Computed values

Lu4Hf3O12 in P-1
functional: r2SCAN
hydrostatic bulk modulus: 180 GPa

(pentafluorophenyl)silver(I) (AgC$_{6}$F$_{5}$) in Cmcm, orthorhombic
functional: r2SCAN+rVV10
stiffness matrix element C$_{11}$: 28.6 GPa
stiffness matrix element C$_{12}$: 15.9 GPa
stiffness matrix element C$_{13}$: 11.8 GPa
stiffness matrix element C$_{22}$: 39.9 GPa
stiffness matrix element C$_{23}$: 9.0 GPa
stiffness matrix element C$_{33}$: 42.9 GPa